| compound | space group | system | functional | result |
|---|---|---|---|---|
| NiVO4 | #12 | - | DFT (PBEsol) | average DOS within approximately ±0.4 eV of the Fermi level 0.366 states/eV per atom; spin polarisation near the Fermi level 27.59 %; max. atomic spin moment ms 0.387 Bohr magnetons |
| InAlPSb | P3m1 | neutral In vacancy, 36-atom cell | r2SCAN+SOC | average DOS within approximately ±0.4 eV of the Fermi level 0.166 states/eV per atom |
| Y2FeAl4Ge2 | #139 | neutral yttrium vacancy defect (Vac_Y), 36 atoms per supercell | HISS | average DOS within approximately ±0.4 eV of the Fermi level 0.287 states/eV per atom |
| Sr2Au3Ga | #25 | silicon on the gallium site (Si_Ga), 1 out of 4 | r2SCAN meta-GGA | average DOS within approximately ±0.4 eV of the Fermi level 0.476 states/eV per atom |
| MgLa14Bi | #123 | - | HISS | average DOS within approximately ±0.4 eV of the Fermi level 1.093 states/eV per atom |
| Ca2Cu3AlGe4 | #115 | neutral germanium-on-copper antisite defect (Ge_Cu) (8-fold site), 30 atoms per supercell | optPBE-vdW | average DOS within approximately ±0.4 eV of the Fermi level 0.249 states/eV per atom |
| IrSn2 | #225 | indium on the iridium site (In_Ir), 1 out of 8 | DFT (PBEsol) | average DOS within approximately ±0.4 eV of the Fermi level 0.346 states/eV per atom |
| RuIrNi2Al4 | #166 | neutral iridium vacancy defect (Vac_Ir), 32 atoms per supercell | HSE06 hybrid DFT | average DOS within approximately ±0.4 eV of the Fermi level 0.298 states/eV per atom |